Simulation summary

W at the Σ9 symmetric tilt boundary with GB plane (114) and tilt axis [1-10] in bcc Mo, solute on the Mo site 2.6 Å away from the interface plane, boundary area of 0.84 nm² per solute atom; r2SCAN (remark: this method missed its lab check); segregation energy relative to a substitutional site in bulk Mo (negative = favorable segregation) 0.02 eV